Relaxed structures from a DFT study of these cases:
- a 2-atom Au cluster on monolayer MoSe2
- a single Au adatom on monolayer MoSe2
- a 3-atom Au cluster on monolayer MoSe2
- a 4-atom Au cluster on monolayer MoSe2
- a 5-atom Au cluster on monolayer MoSe2
- a 6-atom Au cluster on monolayer MoSe2

They can include metastable forms and reference structures, such as a clean host or a free molecule. Learned potentials proposed many of the starting structures, and made any amorphous part.

A slab (Au4Mo16Se32), relaxed in r2SCAN+rVV10:
52
Lattice="13.2152 0 0 6.6076 11.4447 0 0 0 21.8" pbc="T T F"
Se 1.652 0.949 2.03
Se 4.966 0.948 1.992
Se 8.266 0.956 1.995
Se 11.559 0.955 1.997
Se 3.303 3.813 1.996
Se 6.607 3.815 1.999
Se 9.908 3.816 2.002
Se 13.208 3.823 1.996
Se 4.958 6.675 1.996
Se 8.259 6.678 2.006
Se 11.559 6.681 1.999
Se 14.865 6.676 1.992
Se 6.604 9.531 1.999
Se 9.912 9.54 2.003
Se 13.217 9.533 1.995
Se 16.521 9.536 1.998
Mo 16.519 5.727 3.649
Mo 13.229 11.441 3.648
Mo 9.912 0 3.656
Mo 4.96 2.85 3.651
Mo 8.256 2.86 3.659
Mo 11.56 2.863 3.655
Mo 14.857 2.887 3.66
Mo 6.604 5.722 3.659
Mo 9.912 5.723 3.66
Mo 13.212 5.73 3.653
Mo 4.955 8.577 3.657
Mo 8.257 8.587 3.663
Mo 11.564 8.585 3.659
Mo 14.869 8.581 3.652
Mo 9.945 11.44 3.662
Mo 19.793 11.426 3.661
Se 1.643 0.938 5.278
Se 4.993 0.957 5.319
Se 8.264 0.952 5.315
Se 11.552 0.953 5.321
Se 3.312 3.83 5.308
Se 6.599 3.81 5.32
Se 9.906 3.816 5.317
Se 13.209 3.846 5.319
Se 4.952 6.672 5.317
Se 8.258 6.675 5.317
Se 11.563 6.68 5.318
Se 14.869 6.676 5.317
Se 6.598 9.524 5.322
Se 9.918 9.535 5.321
Se 13.222 9.535 5.313
Se 16.517 9.534 5.312
Au 2.099 1.718 7.512
Au 14.158 4.15 7.843
Au 4.801 1.8 7.859
Au 3.155 3.433 9.138

A slab (Au4Mo16Se32), relaxed in r2SCAN+rVV10:
52
Lattice="13.2152 0 0 6.6076 11.4447 0 0 0 21.8" pbc="T T F"
Se 1.655 0.96 1.991
Se 4.956 0.957 2
Se 8.258 0.958 1.999
Se 11.56 0.96 1.99
Se 3.305 3.814 2.003
Se 6.608 3.816 2.007
Se 9.91 3.814 2.002
Se 13.215 3.816 2.012
Se 4.953 6.666 2
Se 8.263 6.667 2.001
Se 11.559 6.679 2
Se 14.871 6.679 1.999
Se 6.608 9.537 2.019
Se 9.916 9.534 1.991
Se 13.215 9.539 1.998
Se 16.514 9.534 1.988
Mo 9.908 11.44 3.648
Mo 16.522 11.439 3.646
Mo 6.607 0.001 3.655
Mo 13.214 0.031 3.655
Mo 1.661 2.854 3.662
Mo 4.954 2.862 3.662
Mo 8.262 2.862 3.662
Mo 11.555 2.855 3.661
Mo 3.302 5.718 3.662
Mo 6.608 5.725 3.664
Mo 9.914 5.718 3.663
Mo 13.216 5.741 3.652
Mo 8.285 8.569 3.656
Mo 11.562 8.588 3.656
Mo 14.869 8.588 3.655
Mo 18.145 8.569 3.653
Se 4.952 0.949 5.313
Se 8.264 0.949 5.312
Se 1.656 0.953 5.321
Se 11.557 0.952 5.319
Se 3.303 3.811 5.325
Se 6.608 3.814 5.32
Se 9.913 3.81 5.326
Se 13.216 3.819 5.304
Se 4.949 6.674 5.321
Se 8.266 6.672 5.322
Se 11.565 6.683 5.317
Se 14.867 6.683 5.316
Se 6.606 9.532 5.26
Se 9.917 9.54 5.319
Se 13.216 9.54 5.313
Se 16.515 9.54 5.318
Au 13.182 2.71 7.562
Au 6.539 9.777 7.631
Au 13.116 0.654 9.015
Au 6.424 9.747 10.187

A slab (Au4Mo16Se32), relaxed in r2SCAN+rVV10:
52
Lattice="13.2152 0 0 6.6076 11.4447 0 0 0 21.8" pbc="T T F"
Se 1.652 0.958 2.006
Se 4.967 0.956 1.993
Se 8.26 0.954 2.006
Se 11.553 0.955 1.993
Se 3.314 3.826 1.993
Se 6.607 3.811 2.002
Se 9.912 3.812 2.002
Se 13.207 3.826 1.994
Se 4.953 6.679 2.001
Se 8.261 6.673 2.013
Se 11.566 6.678 2.002
Se 14.867 6.679 2.006
Se 6.603 9.528 1.991
Se 9.915 9.528 1.99
Se 13.214 9.536 2.008
Se 16.521 9.536 2.008
Mo 14.868 2.894 3.643
Mo 9.933 11.43 3.641
Mo 19.801 11.431 3.641
Mo 6.606 0.002 3.661
Mo 9.912 0.002 3.662
Mo 4.952 2.858 3.658
Mo 8.259 2.861 3.663
Mo 11.566 2.858 3.657
Mo 3.306 5.724 3.66
Mo 6.593 5.715 3.656
Mo 9.925 5.714 3.659
Mo 13.212 5.724 3.662
Mo 4.96 8.581 3.663
Mo 8.259 8.595 3.657
Mo 11.557 8.581 3.662
Mo 14.867 8.584 3.663
Se 1.652 0.961 5.248
Se 4.952 0.949 5.315
Se 11.567 0.95 5.315
Se 8.26 0.953 5.319
Se 3.301 3.818 5.317
Se 6.602 3.811 5.319
Se 9.918 3.809 5.32
Se 13.219 3.815 5.316
Se 4.955 6.675 5.323
Se 8.258 6.668 5.302
Se 11.564 6.676 5.323
Se 14.868 6.676 5.318
Se 6.607 9.543 5.324
Se 9.911 9.543 5.323
Se 13.213 9.538 5.319
Se 16.521 9.538 5.319
Au 1.645 0.685 7.618
Au 8.271 7.764 7.561
Au 8.258 9.818 9.012
Au 1.637 0.728 10.178

A slab (Au4Mo16Se32), relaxed in r2SCAN+rVV10:
52
Lattice="13.2152 0 0 6.6076 11.4447 0 0 0 21.8" pbc="T T F"
Se 3.307 3.798 1.948
Se 14.854 6.688 1.948
Se 1.64 0.934 1.992
Se 4.957 0.939 1.977
Se 8.272 0.961 2.008
Se 11.566 0.968 2.031
Se 6.633 3.826 1.999
Se 9.925 3.811 2.031
Se 13.198 3.805 2.009
Se 4.975 6.688 2.017
Se 8.253 6.67 2.029
Se 11.54 6.676 1.992
Se 6.6 9.535 2.028
Se 9.896 9.528 2.006
Se 13.203 9.545 1.977
Se 16.541 9.554 1.999
Mo 6.607 0 3.644
Mo 1.659 2.851 3.628
Mo 4.971 2.852 3.618
Mo 13.21 5.734 3.628
Mo 16.505 5.714 3.598
Mo 14.866 8.602 3.618
Mo 0 0.001 3.678
Mo 3.303 0 3.651
Mo 9.913 0.003 3.674
Mo 8.263 2.861 3.674
Mo 11.569 2.864 3.702
Mo 6.606 5.709 3.687
Mo 9.912 5.722 3.678
Mo 8.254 8.58 3.68
Mo 11.563 8.583 3.651
Mo 18.159 8.589 3.687
Se 3.317 3.796 5.227
Se 14.857 6.697 5.227
Se 8.249 0.948 5.322
Se 11.564 0.947 5.344
Se 1.666 0.964 5.315
Se 4.958 0.96 5.303
Se 6.594 3.795 5.325
Se 9.906 3.819 5.344
Se 4.907 6.648 5.349
Se 8.26 6.673 5.34
Se 11.579 6.683 5.315
Se 6.605 9.539 5.34
Se 9.921 9.543 5.316
Se 13.221 9.537 5.303
Se 16.495 9.536 5.325
Se 13.276 3.85 5.356
Au 14.529 4.572 7.564
Au 3.73 5.971 7.572
Au 3.576 3.452 8.423
Au 14.688 7.088 8.432

A slab (Au4Mo16Se32), relaxed in PBEsol:
52
Lattice="13.0708 0 0 6.5354 11.3196 0 0 0 21.5617" pbc="T T F"
Se 1.623 0.926 1.944
Se 4.902 0.933 1.931
Se 3.272 3.758 1.907
Se 11.416 6.602 1.945
Se 14.693 6.614 1.907
Se 13.062 9.439 1.931
Se 8.181 0.95 1.958
Se 11.439 0.96 1.983
Se 6.557 3.785 1.954
Se 9.819 3.767 1.983
Se 13.053 3.763 1.964
Se 4.921 6.614 1.974
Se 8.161 6.596 1.981
Se 6.525 9.429 1.98
Se 9.788 9.424 1.957
Se 16.36 9.446 1.954
Mo 0 0.001 3.634
Mo 3.267 0.001 3.607
Mo 6.535 0 3.602
Mo 9.804 0.003 3.63
Mo 1.643 2.821 3.59
Mo 4.914 2.822 3.583
Mo 8.172 2.829 3.63
Mo 6.535 5.646 3.649
Mo 9.804 5.659 3.635
Mo 13.067 5.672 3.59
Mo 16.324 5.651 3.565
Mo 8.164 8.487 3.637
Mo 11.437 8.489 3.608
Mo 14.704 8.505 3.583
Mo 17.96 8.496 3.649
Mo 11.442 2.833 3.665
Se 3.278 3.756 5.208
Se 14.695 6.621 5.208
Se 4.904 0.947 5.268
Se 8.158 0.937 5.285
Se 11.436 0.933 5.307
Se 1.648 0.951 5.278
Se 6.525 3.751 5.291
Se 9.793 3.778 5.307
Se 13.133 3.809 5.322
Se 4.856 6.577 5.315
Se 8.173 6.601 5.303
Se 11.451 6.611 5.278
Se 6.535 9.438 5.303
Se 9.813 9.439 5.279
Se 13.075 9.434 5.268
Se 16.314 9.435 5.291
Au 14.367 4.521 7.5
Au 3.7 5.911 7.508
Au 3.546 3.409 8.371
Au 14.527 7.022 8.379

A slab (Au4Mo16Se32), relaxed in rev-vdW-DF2:
52
Lattice="13.2148 0 0 6.6074 11.4444 0 0 0 21.7994" pbc="T T F"
Se 3.307 3.8 1.938
Se 14.855 6.687 1.938
Se 1.641 0.937 1.977
Se 4.955 0.942 1.962
Se 8.271 0.961 1.989
Se 11.566 0.967 2.012
Se 6.629 3.825 1.982
Se 9.924 3.811 2.012
Se 13.2 3.807 1.995
Se 4.973 6.686 2.003
Se 8.253 6.671 2.011
Se 11.543 6.675 1.977
Se 6.6 9.534 2.011
Se 9.896 9.528 1.99
Se 13.205 9.543 1.962
Se 16.538 9.551 1.982
Mo 6.607 0 3.642
Mo 1.66 2.851 3.632
Mo 4.97 2.852 3.622
Mo 13.21 5.734 3.632
Mo 16.505 5.714 3.605
Mo 14.866 8.601 3.622
Mo 0 0.001 3.675
Mo 3.303 0.001 3.65
Mo 9.912 0.004 3.67
Mo 8.263 2.861 3.67
Mo 11.567 2.863 3.699
Mo 6.607 5.708 3.685
Mo 9.912 5.722 3.676
Mo 8.254 8.58 3.679
Mo 11.563 8.583 3.65
Mo 18.158 8.59 3.685
Se 8.249 0.948 5.334
Se 1.665 0.961 5.33
Se 4.96 0.956 5.318
Se 3.317 3.796 5.251
Se 6.598 3.795 5.34
Se 11.575 6.684 5.33
Se 14.857 6.696 5.251
Se 9.921 9.543 5.331
Se 13.219 9.539 5.318
Se 16.497 9.539 5.34
Se 11.563 0.947 5.356
Se 9.905 3.818 5.356
Se 13.272 3.848 5.37
Se 4.913 6.651 5.363
Se 8.261 6.672 5.354
Se 6.604 9.54 5.353
Au 14.518 4.567 7.606
Au 3.744 5.979 7.615
Au 3.584 3.442 8.496
Au 14.682 7.101 8.503

A slab (Au4Mo16Se32), relaxed in PBEsol:
52
Lattice="13.0708 0 0 6.5354 11.3196 0 0 0 21.5617" pbc="T T F"
Se 1.636 0.948 1.946
Se 11.435 0.949 1.945
Se 9.807 9.43 1.947
Se 16.333 9.43 1.944
Se 4.901 0.946 1.951
Se 8.169 0.947 1.951
Se 3.268 3.773 1.954
Se 6.535 3.775 1.959
Se 9.803 3.773 1.955
Se 13.071 3.773 1.968
Se 4.898 6.594 1.953
Se 8.173 6.595 1.955
Se 11.434 6.606 1.953
Se 14.707 6.606 1.952
Se 6.536 9.434 1.979
Se 13.07 9.434 1.951
Mo 6.535 0.001 3.613
Mo 13.07 0.031 3.62
Mo 1.644 2.822 3.621
Mo 4.899 2.831 3.619
Mo 8.172 2.831 3.619
Mo 11.428 2.822 3.621
Mo 3.265 5.656 3.62
Mo 6.535 5.663 3.622
Mo 9.806 5.656 3.622
Mo 13.071 5.678 3.614
Mo 8.194 8.475 3.619
Mo 11.436 8.493 3.616
Mo 14.705 8.493 3.615
Mo 17.947 8.475 3.616
Mo 9.8 11.316 3.608
Mo 16.341 11.316 3.606
Se 6.533 9.427 5.231
Se 1.638 0.945 5.292
Se 4.899 0.94 5.277
Se 8.172 0.939 5.277
Se 11.432 0.944 5.291
Se 3.268 3.77 5.288
Se 6.536 3.772 5.282
Se 9.803 3.769 5.289
Se 13.071 3.774 5.27
Se 4.895 6.598 5.287
Se 8.176 6.597 5.288
Se 11.438 6.61 5.284
Se 14.705 6.61 5.283
Se 9.81 9.437 5.284
Se 13.071 9.437 5.277
Se 16.333 9.437 5.282
Au 13.043 2.642 7.492
Au 6.474 9.673 7.592
Au 12.988 0.635 9.006
Au 6.386 9.604 10.152

A slab (Au4Mo16Se32), relaxed in rev-vdW-DF2:
52
Lattice="13.2148 0 0 6.6074 11.4444 0 0 0 21.7994" pbc="T T F"
Se 1.655 0.96 1.975
Se 4.956 0.957 1.983
Se 8.258 0.958 1.982
Se 11.561 0.96 1.974
Se 3.305 3.814 1.987
Se 6.608 3.816 1.992
Se 9.911 3.814 1.987
Se 13.215 3.816 1.997
Se 4.952 6.666 1.984
Se 8.263 6.667 1.985
Se 11.559 6.679 1.983
Se 14.87 6.678 1.982
Se 6.608 9.537 2.008
Se 9.916 9.534 1.976
Se 13.214 9.539 1.983
Se 16.513 9.534 1.974
Mo 9.909 11.44 3.647
Mo 16.521 11.44 3.645
Mo 6.607 0.001 3.655
Mo 13.215 0.032 3.656
Mo 1.661 2.854 3.661
Mo 4.953 2.862 3.661
Mo 8.262 2.862 3.661
Mo 11.554 2.854 3.661
Mo 3.301 5.719 3.661
Mo 6.607 5.726 3.663
Mo 9.914 5.718 3.662
Mo 13.215 5.742 3.652
Mo 8.286 8.567 3.657
Mo 11.562 8.586 3.656
Mo 14.867 8.586 3.655
Mo 18.143 8.568 3.655
Se 4.952 0.95 5.329
Se 8.264 0.949 5.328
Se 1.657 0.954 5.336
Se 11.557 0.953 5.336
Se 3.303 3.812 5.339
Se 6.608 3.814 5.333
Se 9.912 3.811 5.34
Se 13.215 3.818 5.319
Se 4.948 6.672 5.337
Se 8.266 6.67 5.338
Se 11.564 6.682 5.334
Se 14.866 6.683 5.333
Se 6.606 9.532 5.275
Se 9.918 9.54 5.334
Se 13.215 9.54 5.327
Se 16.512 9.54 5.33
Au 13.19 2.705 7.618
Au 6.562 9.761 7.677
Au 13.15 0.644 9.1
Au 6.499 9.701 10.26

A slab (Au5Mo16Se32, net moment 1 μB), relaxed in r2SCAN+rVV10:
53
Lattice="13.2152 0 0 6.6076 11.4447 0 0 0 21.8" pbc="T T F"
Se 1.651 0.956 1.993
Se 4.956 0.951 2.001
Se 8.264 0.951 1.996
Se 11.564 0.954 1.999
Se 3.311 3.819 2.005
Se 6.612 3.816 2.013
Se 9.917 3.814 1.997
Se 13.217 3.812 1.993
Se 4.959 6.679 2.013
Se 8.251 6.671 2.007
Se 11.555 6.675 1.999
Se 14.865 6.677 2.002
Se 6.61 9.543 1.997
Se 9.906 9.531 1.999
Se 13.215 9.538 1.994
Se 16.518 9.543 1.996
Mo 0.003 0.004 3.655
Mo 9.912 0.001 3.657
Mo 4.96 2.854 3.664
Mo 8.276 2.852 3.653
Mo 11.568 2.862 3.655
Mo 14.863 2.859 3.653
Mo 6.607 5.722 3.672
Mo 9.909 5.718 3.66
Mo 13.205 5.715 3.65
Mo 16.515 5.729 3.664
Mo 8.255 8.583 3.66
Mo 11.563 8.583 3.656
Mo 14.862 8.592 3.653
Mo 18.171 8.602 3.653
Mo 9.901 11.44 3.65
Mo 13.22 11.436 3.652
Se 4.943 0.931 5.305
Se 8.266 0.948 5.316
Se 1.655 0.957 5.32
Se 11.568 0.956 5.312
Se 3.296 3.81 5.306
Se 6.63 3.804 5.315
Se 9.921 3.811 5.316
Se 13.22 3.816 5.32
Se 4.958 6.701 5.315
Se 8.264 6.678 5.323
Se 11.561 6.674 5.313
Se 14.841 6.677 5.304
Se 6.609 9.548 5.316
Se 9.908 9.537 5.313
Se 13.213 9.536 5.316
Se 16.517 9.546 5.316
Au 4.209 1.568 7.763
Au 5.803 3.704 7.753
Au 15.036 5.734 7.753
Au 4.471 6.032 7.755
Au 3.259 3.794 8.769

A slab (Au5Mo16Se32, net moment 1 μB), relaxed in r2SCAN+rVV10:
53
Lattice="13.2152 0 0 6.6076 11.4447 0 0 0 21.8" pbc="T T F"
Se 4.958 0.945 1.993
Se 8.262 0.945 1.995
Se 1.653 0.954 1.992
Se 11.561 0.954 1.998
Se 3.3 3.819 1.994
Se 6.616 3.819 2.008
Se 9.92 3.814 1.996
Se 13.211 3.815 1.992
Se 4.963 6.678 2.01
Se 8.258 6.673 2.005
Se 11.558 6.675 2.004
Se 14.862 6.678 2.018
Se 6.614 9.547 1.99
Se 9.914 9.533 2.002
Se 13.218 9.537 2.009
Se 16.509 9.544 2
Mo 8.279 2.845 3.648
Mo 4.952 2.852 3.642
Mo 14.858 2.861 3.647
Mo 18.174 8.612 3.642
Mo 0.004 0.005 3.652
Mo 3.302 0 3.653
Mo 6.607 0.003 3.662
Mo 9.908 0.002 3.66
Mo 11.566 2.861 3.655
Mo 3.302 5.717 3.664
Mo 6.615 5.723 3.672
Mo 9.909 5.717 3.66
Mo 13.201 5.71 3.659
Mo 8.256 8.585 3.656
Mo 11.563 8.582 3.662
Mo 14.863 8.591 3.669
Se 1.655 0.958 5.311
Se 4.949 0.956 5.312
Se 8.261 0.952 5.322
Se 11.569 0.956 5.312
Se 3.3 3.794 5.304
Se 6.611 3.788 5.301
Se 9.918 3.808 5.315
Se 13.218 3.809 5.322
Se 4.97 6.707 5.286
Se 8.269 6.682 5.326
Se 11.557 6.673 5.32
Se 14.842 6.658 5.323
Se 9.909 9.54 5.314
Se 13.208 9.543 5.324
Se 16.521 9.549 5.32
Se 6.612 9.551 5.312
Au 4.668 5.985 7.624
Au 5.949 3.553 7.682
Au 15.183 5.668 7.714
Au 3.528 4.125 9.112
Au 5.255 2.315 9.847

A slab (Au5Mo16Se32, net moment 1 μB), relaxed in r2SCAN+rVV10:
53
Lattice="13.2152 0 0 6.6076 11.4447 0 0 0 21.8" pbc="T T F"
Se 1.654 0.951 1.964
Se 4.979 0.972 1.986
Se 8.267 0.955 2.009
Se 11.549 0.959 1.993
Se 3.314 3.825 2.016
Se 6.599 3.817 2.027
Se 9.898 3.817 2
Se 13.211 3.823 1.984
Se 4.945 6.676 2.029
Se 8.248 6.665 2.005
Se 11.56 6.671 1.989
Se 14.879 6.68 2.007
Se 6.594 9.521 2.011
Se 9.919 9.513 1.967
Se 13.225 9.538 1.999
Se 16.519 9.538 2.016
Mo 13.209 0.01 3.628
Mo 11.563 2.867 3.645
Mo 14.864 2.861 3.635
Mo 13.214 5.731 3.646
Mo 8.277 8.579 3.648
Mo 11.564 8.579 3.644
Mo 9.936 11.424 3.602
Mo 6.61 0.001 3.656
Mo 9.912 0 3.666
Mo 4.947 2.855 3.683
Mo 8.259 2.86 3.671
Mo 6.602 5.725 3.681
Mo 9.909 5.723 3.657
Mo 16.509 5.722 3.684
Mo 14.865 8.585 3.667
Mo 18.153 8.581 3.683
Se 1.688 0.926 5.236
Se 4.946 0.931 5.31
Se 8.256 0.952 5.324
Se 11.601 0.991 5.331
Se 3.268 3.793 5.348
Se 6.608 3.811 5.334
Se 9.917 3.82 5.316
Se 13.212 3.821 5.297
Se 4.949 6.674 5.342
Se 8.269 6.683 5.321
Se 11.564 6.679 5.309
Se 14.849 6.681 5.327
Se 9.923 9.541 5.299
Se 13.206 9.536 5.31
Se 16.504 9.543 5.335
Se 6.627 9.559 5.298
Au 13.04 1.397 7.468
Au 2.293 2.794 7.64
Au 7.181 10.088 7.645
Au 1.8 0.703 9.08
Au 8.28 9.709 9.967

A slab (Au5Mo16Se32, net moment 1 μB), relaxed in r2SCAN+rVV10:
53
Lattice="13.2152 0 0 6.6076 11.4447 0 0 0 21.8" pbc="T T F"
Se 1.643 0.949 2.008
Se 4.947 0.952 1.998
Se 8.257 0.952 2.002
Se 11.566 0.956 2.014
Se 3.298 3.808 1.998
Se 6.605 3.813 1.991
Se 9.911 3.819 1.991
Se 13.218 3.82 1.997
Se 4.953 6.675 2.002
Se 8.263 6.674 1.991
Se 11.568 6.678 1.994
Se 14.868 6.68 1.993
Se 6.611 9.538 2.014
Se 9.917 9.537 1.997
Se 13.219 9.536 1.993
Se 16.525 9.541 2.008
Mo 8.256 2.871 3.648
Mo 6.614 5.715 3.648
Mo 9.915 5.724 3.65
Mo 0 0 3.674
Mo 9.907 0.007 3.667
Mo 4.955 2.861 3.655
Mo 11.563 2.881 3.652
Mo 14.863 2.86 3.661
Mo 13.218 5.728 3.653
Mo 16.509 5.716 3.652
Mo 4.959 8.576 3.667
Mo 8.277 8.573 3.652
Mo 11.569 8.584 3.653
Mo 14.864 8.582 3.656
Mo 9.909 11.441 3.661
Mo 13.205 11.439 3.652
Se 1.656 0.956 5.326
Se 4.952 0.953 5.316
Se 8.23 0.956 5.307
Se 11.565 0.981 5.316
Se 3.302 3.812 5.316
Se 6.607 3.815 5.314
Se 9.908 3.826 5.313
Se 13.216 3.827 5.316
Se 4.943 6.649 5.307
Se 8.268 6.667 5.313
Se 11.566 6.678 5.311
Se 14.869 6.677 5.322
Se 6.632 9.525 5.317
Se 9.922 9.532 5.316
Se 13.217 9.539 5.322
Se 16.511 9.533 5.311
Au 11.09 0.327 7.746
Au 5.828 9.439 7.748
Au 8.437 0.012 7.768
Au 4.227 7.301 7.768
Au 16.517 9.537 8.781

A slab (Au5Mo16Se32, net moment 1 μB), relaxed in r2SCAN+rVV10:
53
Lattice="13.2152 0 0 6.6076 11.4447 0 0 0 21.8" pbc="T T F"
Se 1.655 0.947 1.996
Se 11.561 0.948 2.004
Se 4.952 0.956 1.997
Se 8.251 0.955 1.996
Se 3.311 3.815 1.996
Se 6.61 3.817 2.003
Se 9.907 3.815 1.998
Se 13.215 3.815 1.993
Se 4.958 6.675 2.007
Se 8.262 6.675 2.006
Se 11.561 6.679 1.998
Se 14.87 6.681 2.004
Se 6.61 9.535 2.006
Se 9.912 9.534 2.003
Se 13.21 9.544 1.996
Se 16.521 9.536 1.989
Mo 1.663 2.855 3.649
Mo 14.868 8.604 3.649
Mo 16.502 11.434 3.649
Mo 6.6 0.004 3.655
Mo 4.959 2.859 3.657
Mo 8.259 2.858 3.659
Mo 11.554 2.861 3.652
Mo 3.309 5.716 3.662
Mo 6.611 5.721 3.664
Mo 9.914 5.721 3.66
Mo 13.211 5.73 3.652
Mo 8.262 8.582 3.664
Mo 11.566 8.585 3.659
Mo 18.168 8.585 3.662
Mo 6.615 11.443 3.662
Mo 9.915 11.443 3.657
Se 11.548 0.941 5.299
Se 1.66 0.952 5.323
Se 4.954 0.955 5.318
Se 8.251 0.95 5.315
Se 3.309 3.809 5.323
Se 6.609 3.812 5.319
Se 9.907 3.813 5.327
Se 13.214 3.816 5.263
Se 4.959 6.676 5.321
Se 8.264 6.673 5.321
Se 11.562 6.68 5.327
Se 14.87 6.695 5.299
Se 6.609 9.534 5.321
Se 9.915 9.538 5.319
Se 13.213 9.546 5.315
Se 16.517 9.538 5.322
Au 11.795 1.54 7.744
Au 13.143 3.856 7.73
Au 14.481 6.178 7.744
Au 12.419 2.708 10.022
Au 13.787 5.05 10.023

A slab (Au5Mo16Se32, net moment 1 μB), relaxed in r2SCAN+rVV10:
53
Lattice="13.2152 0 0 6.6076 11.4447 0 0 0 21.8" pbc="T T F"
Se 4.955 0.947 1.992
Se 1.656 0.956 1.992
Se 8.259 0.951 1.995
Se 11.563 0.955 1.996
Se 3.302 3.82 1.992
Se 6.617 3.815 2.006
Se 9.916 3.815 1.999
Se 13.212 3.817 1.991
Se 4.961 6.678 2.005
Se 8.258 6.673 2.007
Se 11.556 6.675 2.005
Se 14.862 6.676 2.013
Se 6.616 9.545 1.99
Se 9.912 9.532 2.005
Se 13.214 9.536 2.006
Se 16.51 9.538 1.995
Mo 4.953 2.853 3.643
Mo 14.861 2.863 3.647
Mo 18.175 8.609 3.641
Mo 0.005 0.005 3.65
Mo 3.304 0 3.655
Mo 6.607 0.003 3.659
Mo 9.909 0 3.653
Mo 8.277 2.848 3.654
Mo 11.568 2.862 3.654
Mo 3.303 5.719 3.664
Mo 6.612 5.722 3.669
Mo 9.909 5.717 3.665
Mo 13.203 5.712 3.659
Mo 8.256 8.584 3.661
Mo 11.563 8.582 3.666
Mo 14.863 8.59 3.664
Se 8.264 0.947 5.319
Se 1.653 0.959 5.311
Se 4.951 0.956 5.313
Se 11.566 0.954 5.308
Se 3.3 3.798 5.307
Se 6.609 3.791 5.305
Se 9.921 3.806 5.319
Se 13.217 3.81 5.322
Se 4.971 6.706 5.29
Se 8.263 6.678 5.328
Se 11.559 6.672 5.323
Se 14.843 6.661 5.323
Se 9.908 9.54 5.317
Se 13.212 9.544 5.324
Se 16.521 9.547 5.316
Se 6.609 9.553 5.315
Au 4.667 5.972 7.634
Au 5.929 3.536 7.684
Au 15.182 5.664 7.708
Au 3.509 4.1 9.098
Au 5.2 2.244 9.806

A slab (Au5Mo16Se32, net moment 0.9 μB), relaxed in PBEsol:
53
Lattice="13.0708 0 0 6.5354 11.3196 0 0 0 21.5617" pbc="T T F"
Se 4.893 0.941 1.948
Se 3.261 3.768 1.948
Se 6.535 3.773 1.944
Se 9.802 3.776 1.944
Se 13.072 3.778 1.948
Se 8.171 6.601 1.944
Se 11.441 6.605 1.945
Se 14.707 6.61 1.947
Se 9.808 9.432 1.948
Se 13.078 9.431 1.947
Se 1.622 0.937 1.96
Se 8.169 0.94 1.958
Se 11.438 0.943 1.971
Se 4.899 6.605 1.958
Se 6.536 9.434 1.971
Se 16.346 9.437 1.969
Mo -0.001 -0.001 3.637
Mo 9.799 0.006 3.633
Mo 4.901 2.829 3.61
Mo 8.166 2.839 3.609
Mo 14.7 2.829 3.616
Mo 11.436 2.85 3.613
Mo 6.542 5.653 3.608
Mo 9.807 5.662 3.608
Mo 13.074 5.666 3.61
Mo 16.327 5.652 3.611
Mo 4.905 8.483 3.634
Mo 8.187 8.479 3.613
Mo 11.444 8.49 3.61
Mo 14.703 8.489 3.621
Mo 9.8 11.316 3.616
Mo 13.059 11.314 3.61
Se 1.641 0.948 5.288
Se 4.896 0.944 5.277
Se 8.136 0.944 5.276
Se 11.44 0.973 5.286
Se 3.265 3.768 5.278
Se 6.534 3.772 5.277
Se 9.8 3.787 5.278
Se 13.073 3.787 5.279
Se 4.885 6.574 5.276
Se 8.18 6.593 5.278
Se 11.44 6.605 5.274
Se 14.708 6.602 5.289
Se 6.563 9.421 5.287
Se 9.816 9.428 5.279
Se 13.072 9.436 5.289
Se 16.33 9.428 5.293
Au 10.971 0.336 7.691
Au 17.229 7.216 7.69
Au 5.776 9.333 7.691
Au 14.864 11.315 7.691
Au 16.346 9.438 8.752

A slab (Au5Mo16Se32, net moment 0.9 μB), relaxed in rev-vdW-DF2:
53
Lattice="13.2148 0 0 6.6074 11.4444 0 0 0 21.7994" pbc="T T F"
Se 1.644 0.949 1.991
Se 4.948 0.952 1.983
Se 8.257 0.951 1.987
Se 11.562 0.956 1.997
Se 3.299 3.81 1.983
Se 6.604 3.813 1.974
Se 9.912 3.817 1.974
Se 13.217 3.819 1.981
Se 4.952 6.675 1.986
Se 8.261 6.675 1.974
Se 11.568 6.679 1.978
Se 14.868 6.681 1.98
Se 6.609 9.536 1.997
Se 9.916 9.537 1.981
Se 13.22 9.536 1.98
Se 16.524 9.54 1.995
Mo 8.256 2.871 3.646
Mo 6.614 5.715 3.646
Mo 9.915 5.724 3.647
Mo -0.001 0 3.671
Mo 9.907 0.005 3.669
Mo 4.955 2.861 3.655
Mo 11.562 2.881 3.653
Mo 14.863 2.86 3.66
Mo 13.218 5.727 3.653
Mo 16.508 5.716 3.654
Mo 4.958 8.577 3.669
Mo 8.276 8.573 3.653
Mo 11.569 8.583 3.653
Mo 14.864 8.582 3.659
Mo 9.908 11.441 3.66
Mo 13.205 11.438 3.654
Se 1.655 0.956 5.339
Se 4.952 0.953 5.331
Se 8.232 0.957 5.323
Se 11.565 0.978 5.33
Se 3.301 3.812 5.331
Se 6.608 3.816 5.329
Se 9.907 3.828 5.327
Se 13.216 3.827 5.332
Se 4.945 6.651 5.323
Se 8.269 6.666 5.327
Se 11.565 6.677 5.325
Se 14.867 6.676 5.338
Se 6.63 9.527 5.328
Se 9.922 9.532 5.332
Se 13.216 9.537 5.338
Se 16.512 9.533 5.336
Au 8.429 0.039 7.833
Au 11.114 0.36 7.815
Au 4.248 7.281 7.835
Au 5.865 9.446 7.809
Au 16.526 9.542 8.843
